r2SCAN+rVV10 predicts that a Ru adatom on Pt(111) has a minimum adatom–Pt distance at the TS of the lowest-barrier hop of 2.42 angstrom, an adatom height at the transition state of the easiest hop, relative to the clean surface's outermost atom of 1.80 angstrom, a Bader charge at the transition state of the lowest-barrier hop of 0.54 e and an abs(ms) of the adatom from Hirshfeld partitioning, saddle point of the lowest-barrier hop of 2.87 μ_B.